m-ZrO2 (-111) slab in vacuum (P21/c, 6 cation layers), bare, doped with 1 Al for Zr and 1 F for O per 44 Å² cell, dopants in the second cation layer by one-shot HSE06 on r2SCAN+rVV10 orbitals and geometries (remark: the same calculation in r2SCAN+rVV10 missed its lab check) -> energy change on moving Al from the slab center to the given site (negative if downhill) -0.267 eV per Al